Compound; Symmetry; Case; Method; net spin magnetic moment per cell [μ_B]; Largest single-site spin moment (m_max) [μ_B]
LaNbO₄; I4₁/a; Al substituting for Nb, substituted fraction x = 1/8; r2SCAN+D3(BJ)-ATM; 2; 0.372